First-principles data

| compound | space group | functional | distance between nearest zinc atoms [Å] | shortest La–Zn bond length [Å] |
|---|---|---|---|---|
| Zn₂₃La₆ | Fm3̄m | r2SCAN | 2.66 | 3.10 |